Simulation summary

Task: estimate the DFT (PBEsol) result for Mg2BN2Cl [C2/c].
Answer: energy of formation -1.21 eV per atom